DFT results

[r2SCAN+U] Ag2MnTeO6 (R3), at 600 K: lattice heat conductivity = 1.3 W m⁻¹ K⁻¹, κ_lat without phonon-isotope scattering = 1.3 W m⁻¹ K⁻¹, phonon thermal conductivity for a grain size of 100 nm = 1.2 W m⁻¹ K⁻¹, lattice thermal diffusivity = 0.43 mm²/s, volumetric heat capacity at constant volume = 3.02 MJ/(m³ K), heat-capacity-weighted anharmonic linewidth (% of frequency) = 6.4
[r2SCAN+rVV10] RuIrBi6 (C2/m): iridium electric field gradient (Vzz) = 2.56 ×10²¹ V/m², Ir-site field-gradient asymmetry parameter = 0.05
[r2SCAN + SOC] V2Ni3Ga (Cmmm): magnetocrystalline anisotropy constant = 0.070 MJ/m³, MCA energy = 0.0064 meV per magnetic atom, anisotropy field = 0.25 T, magnetic hardness parameter = 0.43, theoretical (BH)_max = 89 kJ/m³
[r2SCAN+rVV10] PtSiBi (R-3m): platinum electric field gradient (Vzz) = 6.66 ×10²¹ V/m², Pt-site field-gradient asymmetry parameter = 0.00
[r²SCAN] TiNiIrZn (I-4m2): absolute value of eQV_zz/h at the nickel nucleus = 0.491 MHz, maximum nickel nuclear quadrupole resonance (NQR) frequency = 0.246 MHz, iridium electric field gradient (Vzz) = 5.39 ×10²¹ V/m², Ir-site field-gradient asymmetry parameter = 0.00, absolute value of eQV_zz/h at the iridium nucleus = 106 MHz, maximum iridium nuclear quadrupole resonance (NQR) frequency = 53.2 MHz
[r2SCAN+rVV10] hexagonal nickel antimonide (0001) deposited on Fe2P-type palladium silicide (0001) (remark: the work of separation and contact potential missed their lab checks): work of separation = 3.04 J/m2
[r²SCAN] MnRh5Ir2 (I4/mmm), 193Ir Mössbauer resonance: Ir quadrupole splitting = 0.07 mm/s
[r²SCAN] LiPuNS (R-3m): saturation magnetic polarisation Js = 0.72 T
[HSE06 + SOC] zinc zirconate (R-3c), free holes: thermoelectric power at 600 K and a carrier density of 1e+18 cm⁻³ = 792 uV/K, thermoelectric power at 600 K and a carrier density of 1e+19 cm⁻³ = 594 uV/K, thermoelectric power at 600 K and a carrier density of 1e+20 cm⁻³ = 397 uV/K, thermoelectric power at 600 K and a carrier density of 1e+21 cm⁻³ = 215 uV/K
[r²SCAN] Heusler GdAu2In, 197Au Mössbauer resonance: Au quadrupole splitting = -0.05 mm/s
[r2SCAN+rVV10 and r2SCAN] InSbSe (Cm): polaron-renormalized hole effective mass = 0.56 m_e
[r2SCAN+U shifted to the HSE06 gap] Sr4Fe2WMoO12 (P-1): linear absorption coefficient (direct transitions, 589 nm) = 7.2 per μm
[r2SCAN with HSE06 band edges] rutile titanium dioxide (P42/mnm), Ru_Ti, in the growth that favours it most: E_f(q = +1, EF = E_VBM) = -1.34 eV, E_f(q = 0, EF = E_VBM) = 0.37 eV, E_f(q = -1, EF = E_VBM) = 2.55 eV, E_f(q = -2, EF = E_VBM) = 5.04 eV
[r2SCAN + SOC] ScCo2Ga (P4/mmm): magnetocrystalline anisotropy constant = -0.33 MJ/m³, MCA energy = -0.055 meV per magnetic atom
[r²SCAN] Sc3OsO (Cmcm): osmium electric field gradient (Vzz) = 14.5 ×10²¹ V/m², Os-site field-gradient asymmetry parameter = 0.31, absolute value of eQV_zz/h at the osmium nucleus = 302 MHz, maximum osmium nuclear quadrupole resonance (NQR) frequency = 154 MHz
[r2SCAN with HSE06 band edges] polar orthorhombic hafnium oxide (Pca21), K_Hf, in the growth that favours it most: energy of defect formation with the Fermi level at the gap centre = 1.05 eV
[r²SCAN] Rb2LiHg3F12 (R-3): Nv at 300 K = 7.8e+20 cm⁻³, ΔE to next VB (same spin) = 0.00 eV, energy separation between the spin-up and spin-down valence-band maxima = 0.94 eV
[HSE06] MgIrAsO6 (P-31c): magnitude of the largest Ir magnetic moment within atomic spheres = 0.86 μB, magnitude of the largest O magnetic moment within atomic spheres = 0.17 μB
[r2SCAN+rVV10] mercury(II) hydroxide nitrate (P21/c): mercury electric field gradient (Vzz) = -45.6 ×10²¹ V/m², Hg-site field-gradient asymmetry parameter = 0.04, absolute value of eQV_zz/h at the mercury nucleus = 427 MHz, maximum mercury nuclear quadrupole resonance (NQR) frequency = 213 MHz, N-site field-gradient asymmetry parameter = 0.29
[r²SCAN] La8CoIrAu2 (P2/m): absolute value of eQV_zz/h at the iridium nucleus = 833 MHz, maximum iridium nuclear quadrupole resonance (NQR) frequency = 434 MHz, gold electric field gradient (Vzz) = -23.7 ×10²¹ V/m², Au-site field-gradient asymmetry parameter = 0.03, absolute value of eQV_zz/h at the gold nucleus = 314 MHz, maximum gold nuclear quadrupole resonance (NQR) frequency = 157 MHz
[r2SCAN + SOC] NbFe2B (Cmcm): magnetocrystalline anisotropy constant = 0.85 MJ/m³, MCA energy = 0.12 meV per magnetic atom
[r²SCAN] Y3PtGa3 (C2/m): platinum electric field gradient (Vzz) = 21.2 ×10²¹ V/m², Pt-site field-gradient asymmetry parameter = 0.19
[HSE06] amorphous O0.6La0.2Al0.2, Cu_i (remark: this method failed its lab check; a learned potential made the glass): standard deviation of the thermodynamic transition level ε(+3/+2) with respect to the VBM, over sites = 0.37 eV, standard deviation of the thermodynamic transition level ε(+3/+1) with respect to the VBM, over sites = 0.14 eV
[r²SCAN] TaVNiIr (Pmmm), 193Ir Mössbauer resonance: Ir quadrupole splitting = -1.23 mm/s, iridium electric field gradient (Vzz) = -7.96 ×10²¹ V/m², Ir-site field-gradient asymmetry parameter = 0.08
[r2SCAN with HSE06 band edges] SrCu2O4 (I41/a), Cl_O (remark: further charges may be stable): (+1/0) CTL below the CBM = 0.60 eV
[r²SCAN] Y2AuIn8 (P4/mmm): gold electric field gradient (Vzz) = 4.48 ×10²¹ V/m², Au-site field-gradient asymmetry parameter = 0.00, absolute value of eQV_zz/h at the gold nucleus = 59.3 MHz, maximum gold nuclear quadrupole resonance (NQR) frequency = 29.6 MHz
[r2SCAN with HSE06 band edges] Sc6WO12 (R-3), W on Sc's site: (-2/-3) CTL above the VBM = 4.57 eV, (-2/-3) CTL below the CBM = 0.09 eV
[r²SCAN] Y3Rh2PtIn3 (P-62m): platinum electric field gradient (Vzz) = 9.28 ×10²¹ V/m², Pt-site field-gradient asymmetry parameter = 0.00
[r2SCAN+rVV10 shifted to the HSE06 gap] C12H8AgF6N6P (P-1): index of refraction at 589 nm = 1.47
[HSE06 + SOC] CuHg2BSe4 (I-4), free holes: maximum power factor divided by relaxation time at 300 K = 10 ×10¹⁰ W/(m K² s), maximum power factor divided by relaxation time at 600 K = 35 ×10¹⁰ W/(m K² s), maximum power factor divided by relaxation time at 900 K = 58 ×10¹⁰ W/(m K² s)
[r²SCAN] TaN on AlGaN2(10-10): interfacial energy γ = 0.15 J/m2
[r²SCAN] BaAu2Zn (Pnma), 197Au Mössbauer resonance: Au quadrupole splitting = -3.11 mm/s, gold electric field gradient (Vzz) = -26.1 ×10²¹ V/m², Au-site field-gradient asymmetry parameter = 0.88